tetragonal TiNi2Zn [P4/mmm] was studied in r2SCAN meta-GGA, where its interband contribution to ε2 at 0.5 eV equals 54, its interband contribution to ε2 at 0.75 eV equals 32, its interband contribution to ε2 at 1 eV equals 22, its interband contribution to ε2 at 1.25 eV equals 18, its interband contribution to ε2 at 1.5 eV equals 16 and its interband contribution to ε2 at 2 eV equals 17.